DFT-PBEsol predicts that Cs$_{2}$CrClBr$_{5}$ in I4mm, no. 107 (spins alternating (110) planes) has a calculated band gap of 0.0 eV. rev-vdW-DF2 gives ZnCd$_{2}$Sn$_{3}$O$_{6}$ in P4mm, no. 99 (at 2 GPa) (remark: doubtful: the gap is so narrow that the bands may be crossed or inverted) a calculated band gap of 0.1 eV. CHGNet 0.3.0+D3(BJ) (machine-learned potential) predicts that body-centered cubic argon has a volume per atom of 38 Å^3/atom. AM05 predicts that MnRhNiIn in Pmmm (remark: doubtful: it includes the strain energy of another functional's geometry) has an enthalpy of formation of -0.1 eV per atom.